Hf₃FeCo₂ [#164], +2.25% shear strain between [11-20] and [1-100] by DFT (PBEsol) -> avg. NN distance rNN 2.664 angstrom, minimum first-shell coordination distance d_min of Hf 2.660 angstrom, longest Hf–neighbour distance in the first coordination sphere 2.718 angstrom
BaCa₂Al [#63], on the lattice of BaCa2Sn by DFT (r2SCAN) -> avg. NN distance rNN 3.354 angstrom, ⟨dNN⟩ (Al site, 6-fold coordination) 3.237 angstrom
NiPt₃ [#221], on the lattice of NiCd3 by DFT (PBEsol) -> avg. NN distance rNN 2.896 angstrom, ⟨dNN⟩ (Pt site, 12-fold coordination) 2.896 angstrom
Mg4S2SeTe [P3m1], +2% biaxial strain in the (0001) plane, other dimensions held by DFT (PBEsol) -> avg. NN distance rNN 2.541 angstrom, minimum first-shell coordination distance d_min of Mg 2.457 angstrom, longest Mg–neighbour distance in the first coordination sphere 2.839 angstrom
ZrPtS₄ [#10], +2% biaxial strain in the (100) plane, other dimensions held by r²SCAN+D3(BJ) -> avg. NN distance rNN 2.457 angstrom, minimum first-shell coordination distance d_min of Zr 2.572 angstrom, longest Zr–neighbour distance in the first coordination sphere 2.574 angstrom
Mn2Co3NiAu2N [Fmm2], -2.25% biaxial strain in the (001) plane, other dimensions held by DFT (r2SCAN) -> avg. NN distance rNN 2.097 angstrom, minimum first-shell coordination distance d_min of Co 1.936 angstrom, longest Co–neighbour distance in the first coordination sphere 1.994 angstrom
Sc₂Ir₃Pb₂ [#160], on the lattice of Sc2Ir3Sn2 by DFT (r2SCAN) -> avg. NN distance rNN 2.719 angstrom, average first-shell bond length around the Pb site 2.891 angstrom
RbBrF₂ [#166], on the lattice of CsBrF2 by hybrid DFT (HSE06) -> avg. NN distance rNN 2.237 angstrom, ⟨dNN⟩ (Rb site, 6-fold coordination) 3.045 angstrom
Cd3PbSe4 [Pm-3m], on the lattice of Cd3PbS4 by DFT (r2SCAN) -> avg. NN distance rNN 2.798 angstrom, ⟨dNN⟩ (Se site, 6-fold coordination) 2.798 angstrom
Pt2Mo-type VNi₂ [#71], +3% shear strain between [010] and [100] by DFT (r2SCAN) -> avg. NN distance rNN 2.470 angstrom, minimum first-shell coordination distance d_min of V 2.481 angstrom, longest V–neighbour distance in the first coordination sphere 2.534 angstrom
Ir₃Fe₃Pd [#63], on the lattice of Ir3Fe3Ni by DFT (r2SCAN) -> avg. NN distance rNN 2.522 angstrom, ⟨dNN⟩ (Pd site, 12-fold coordination) 2.636 angstrom
ZrNb₃Si₂ [#42], +2% biaxial strain in the (010) plane, other dimensions held by DFT (r2SCAN) -> avg. NN distance rNN 2.684 angstrom, minimum first-shell coordination distance d_min of Nb 2.694 angstrom, longest Nb–neighbour distance in the first coordination sphere 3.417 angstrom
In₆WO₁₂ [#148], +2.4% biaxial strain in the (10-10) plane, other dimensions held by hybrid DFT (HSE06) -> avg. NN distance rNN 2.038 angstrom, minimum first-shell coordination distance d_min of In 2.089 angstrom, longest In–neighbour distance in the first coordination sphere 2.338 angstrom
BaOsGeO₆ [#149], +1.2% shear strain between [1-100] and [11-20] by hybrid DFT (HSE06) -> avg. NN distance rNN 1.990 angstrom, minimum first-shell coordination distance d_min of Ba 2.753 angstrom, longest Ba–neighbour distance in the first coordination sphere 2.773 angstrom
WAs [#129], on the lattice of WSi by DFT (r2SCAN) -> avg. NN distance rNN 2.492 angstrom, ⟨dNN⟩ (As site, 14-fold coordination) 2.802 angstrom
PbTaNO2 [P4/mmm], on the lattice of BaTaNO2 by DFT (r2SCAN) -> avg. NN distance rNN 2.223 angstrom, ⟨dNN⟩ (Pb site, 12-fold coordination) 2.903 angstrom
ordered In₀.₃Ga₀.₁Al₀.₆As₀.₆Sb₀.₄ [#5], +2% uniaxial strain along [100], other dimensions held by hybrid DFT (HSE06) -> avg. NN distance rNN 2.578 angstrom, minimum first-shell coordination distance d_min of Al 2.515 angstrom, longest Al–neighbour distance in the first coordination sphere 2.667 angstrom
C₁₄H₁₈Br₂At₂N₂ [#2], +1.5% uniaxial strain along [100], other dimensions held by DFT (r2SCAN) -> avg. NN distance rNN 1.298 angstrom, minimum first-shell coordination distance d_min of N 1.352 angstrom, longest N–neighbour distance in the first coordination sphere 1.353 angstrom
CrB-type scandium monosilicide, +3% biaxial strain in the (100) plane, other dimensions held by DFT (r2SCAN) -> avg. NN distance rNN 2.653 angstrom, minimum first-shell coordination distance d_min of Sc 2.815 angstrom, longest Sc–neighbour distance in the first coordination sphere 2.998 angstrom
Sr2LuAsO6 [C2/m], on the lattice of Sr2LuSbO6 by DFT (r2SCAN) -> avg. NN distance rNN 2.087 angstrom, ⟨dNN⟩ (As site, 6-fold coordination) 1.886 angstrom
Nb6Si2BC [C2/m], on the lattice of Zr6Si2BC by DFT (r2SCAN) -> avg. NN distance rNN 2.407 angstrom, ⟨dNN⟩ (Nb site, 2-fold coordination) 2.346 angstrom
La2CdO4 [Cmce], on the lattice of La2CuO4 by DFT (PBEsol) -> avg. NN distance rNN 2.137 angstrom, ⟨dNN⟩ (Cd site, 4-fold coordination) 2.034 angstrom
wurtzite CdS [P63mc], +1% uniaxial strain along [1-100], other dimensions held by hybrid DFT (HSE06) -> avg. NN distance rNN 2.558 angstrom, minimum first-shell coordination distance d_min of S 2.558 angstrom, longest S–neighbour distance in the first coordination sphere 2.563 angstrom
Sc₂PtCu₂ [#139], -2.4% uniaxial strain along [110], other dimensions held by DFT (r2SCAN) -> avg. NN distance rNN 2.645 angstrom, minimum first-shell coordination distance d_min of Pt 2.778 angstrom, longest Pt–neighbour distance in the first coordination sphere 3.281 angstrom